At the r²SCAN+rVV10 level, orthorhombic Li<sub>10</sub>PbHg<sub>5</sub>Sn<sub>4</sub>Te<sub>20</sub> [I222, No. 23] shows a density of 5.52 g/cm³, a decomposition energy ΔE<sub>d</sub> (compound minus competing phases) of 31 meV atom⁻¹ and an E<sub>coh</sub> of 2.71 eV/atom.

According to r2SCAN, rhombohedral Cd<sub>2</sub>Ti<sub>4</sub>N<sub>3</sub> [R-3m, No. 166] has a density of 6.66 g/cm³, a decomposition energy ΔE<sub>d</sub> (compound minus competing phases) of 7 meV atom⁻¹, an E<sub>coh</sub> of 5.29 eV/atom and a density of states at the Fermi energy of 0.44 per eV per atom.

At the r2SCAN level, trigonal SrLaCuZnSi<sub>2</sub> [P3m1, No. 156] shows a density of 5.04 g/cm³, a decomposition energy ΔE<sub>d</sub> (compound minus competing phases) of 7 meV atom⁻¹, an E<sub>coh</sub> of 3.99 eV/atom and a density of states at the Fermi energy of 0.41 per eV per atom.

According to r²SCAN+D4, trigonal Sb [P-3m1, No. 164] has a density of 5.80 g/cm³ and a density of states at the Fermi energy of 0.166 per eV per atom. In the lab, Sb (R-3m) shows a density of 6.62 g/cm³ (as-cast).

According to vdW-DF-cx, trigonal Cu<sub>2</sub>TiTe<sub>4</sub> [P-3m1, No. 164] has a density of 6.71 g/cm³, a decomposition energy ΔE<sub>d</sub> (compound minus competing phases) of 31 meV atom⁻¹ and a density of states at the Fermi energy of 0.50 per eV per atom.

At the r2SCAN level, rhombohedral NpZrC<sub>2</sub> [R-3m, No. 166] (no spin) shows a density of 10.66 g/cm³, an E<sub>coh</sub> of 6.68 eV/atom and a density of states at the Fermi energy of 1.713 per eV per atom.

According to PBEsol, hexagonal Zr<sub>5</sub>Ge<sub>3</sub>O [P6<sub>3</sub>/mcm, No. 193] has a density of 7.55 g/cm³, a decomposition energy ΔE<sub>d</sub> (compound minus competing phases) of -36 meV atom⁻¹ and a density of states at the Fermi energy of 0.47 per eV per atom.

At the r2SCAN level, orthorhombic Mo<sub>2</sub>C [Pnnm, No. 58] shows a density of 9.11 g/cm³, a decomposition energy ΔE<sub>d</sub> (compound minus competing phases) of -26 meV atom⁻¹, an E<sub>coh</sub> of 6.42 eV/atom and a density of states at the Fermi energy of 0.56 per eV per atom. Experimentally, Mo2C (hexagonal, P63/mmc) has a density of 9.12 g/cm³ (theoretical (fully dense)). Experimentally, Mo2C (β, hexagonal, P63/mmc) has a cohesive energy of 7.18 eV per atom (atomization energy from thermochemical data at 298 K).

According to r2SCAN, hexagonal CsZr<sub>9</sub>Se<sub>12</sub> [P-62m, No. 189] has a density of 5.43 g/cm³, a decomposition energy ΔE<sub>d</sub> (compound minus competing phases) of 191 meV atom⁻¹, an E<sub>coh</sub> of 5.14 eV/atom and a density of states at the Fermi energy of 0.47 per eV per atom.

At the r2SCAN level, In4B9N13 [P-6m2] shows a density of 4.05 g/cm³.

At the r2SCAN level, cubic Li<sub>3</sub>Pr<sub>3</sub>W<sub>2</sub>O<sub>12</sub> [Ia-3d, No. 230] shows a density of 6.72 g/cm³ and a decomposition energy ΔE<sub>d</sub> (compound minus competing phases) of -21 meV atom⁻¹.

According to r2SCAN, trigonal Ni<sub>3</sub>GaSi<sub>5</sub> [P3m1, No. 156] has a density of 5.42 g/cm³, a decomposition energy ΔE<sub>d</sub> (compound minus competing phases) of -3 meV atom⁻¹, an E<sub>coh</sub> of 4.82 eV/atom and a density of states at the Fermi energy of 0.19 per eV per atom.

According to r2SCAN, TaMnSb [F-43m] has a density of 10.79 g/cm³, a decomposition energy ΔE<sub>d</sub> (compound minus competing phases) of 156 meV atom⁻¹, an E<sub>coh</sub> of 4.62 eV/atom and a density of states at the Fermi energy of 0.31 per eV per atom.

At the r²SCAN+rVV10 level, monoclinic Hg<sub>2</sub>GeTe<sub>2</sub>Se<sub>2</sub> [C2, No. 5] shows a density of 7.11 g/cm³, a decomposition energy ΔE<sub>d</sub> (compound minus competing phases) of 28 meV atom⁻¹ and an E<sub>coh</sub> of 2.47 eV/atom.

At the r2SCAN level, triclinic Li<sub>8</sub>MgAl<sub>10</sub>O<sub>20</sub> [P-1, No. 2] shows a density of 3.46 g/cm³, a decomposition energy ΔE<sub>d</sub> (compound minus competing phases) of 19 meV atom⁻¹ and an E<sub>coh</sub> of 5.75 eV/atom.

According to r2SCAN, ScCoSi [Pnma] has a density of 5.03 g/cm³, a decomposition energy ΔE<sub>d</sub> (compound minus competing phases) of -58 meV atom⁻¹, an E<sub>coh</sub> of 5.25 eV/atom and a density of states at the Fermi energy of 0.33 per eV per atom.

According to r2SCAN, tetragonal Li<sub>2</sub>HgSiO<sub>4</sub> [I-42m, No. 121] has a density of 5.74 g/cm³, a decomposition energy ΔE<sub>d</sub> (compound minus competing phases) of 22 meV atom⁻¹ and an E<sub>coh</sub> of 4.59 eV/atom.

At the r²SCAN+U level, YBiMg6O9 [P21/m] shows a density of 4.97 g/cm³.

According to r2SCAN, La3Zn3Ge2SbO14 [P321] has a density of 5.83 g/cm³, a decomposition energy ΔE<sub>d</sub> (compound minus competing phases) of 3 meV atom⁻¹ and an E<sub>coh</sub> of 5.32 eV/atom.

According to r2SCAN, Ni12Zn4C3 [Im-3m] has a density of 8.35 g/cm³, a decomposition energy ΔE<sub>d</sub> (compound minus competing phases) of 76 meV atom⁻¹, an E<sub>coh</sub> of 4.54 eV/atom and a density of states at the Fermi energy of 0.54 per eV per atom.

At the r2SCAN level, tetragonal CaNi<sub>8</sub>Zn<sub>4</sub> [I4/mmm, No. 139] shows a density of 7.81 g/cm³, a decomposition energy ΔE<sub>d</sub> (compound minus competing phases) of 50 meV atom⁻¹, an E<sub>coh</sub> of 3.62 eV/atom and a density of states at the Fermi energy of 0.78 per eV per atom.

According to r²SCAN+rVV10, trigonal BaMg<sub>2</sub>Sb<sub>2</sub> [P-3m1, No. 164] has a density of 4.44 g/cm³, a decomposition energy ΔE<sub>d</sub> (compound minus competing phases) of -112 meV atom⁻¹ and an E<sub>coh</sub> of 3.25 eV/atom. Experiment gives BaMg2Sb2 (P-3m1) a density of 4.47 g/cm³ (Al2CaSi2 type, X-ray density).

At the r2SCAN level, rhombohedral Mn<sub>3</sub>Ir<sub>7</sub>Si<sub>6</sub> [R-3m, No. 166] shows a density of 11.65 g/cm³, a decomposition energy ΔE<sub>d</sub> (compound minus competing phases) of 214 meV atom⁻¹, an E<sub>coh</sub> of 5.97 eV/atom and a density of states at the Fermi energy of 0.53 per eV per atom.

According to r²SCAN+U, orthorhombic LiNiVO<sub>4</sub> [Imma, No. 74] has a density of 4.36 g/cm³ and a decomposition energy ΔE<sub>d</sub> (compound minus competing phases) of -8 meV atom⁻¹. In the lab, LiNiVO4 (spinel, Fd-3m) shows a density of 4.328 g/cm³ (X-ray density).